Calculations on Sc3RuGa2Al2Zn (Amm2, no. 38) with SG4 yield a calculated bandgap energy of 0.00 eV.
Calculations on HfZr2N (C2/m) with PBEsol yield a calculated bandgap energy of 0.00 eV.
Calculations on tetragonal scheelite bismuth orthovanadate with r2SCAN yield a calculated bandgap energy of 2.42 eV.
Calculations on a (010) surface slab of silver difluoride (film thickness ~11 Å) with r2SCAN yield a calculated bandgap energy of 0.00 eV.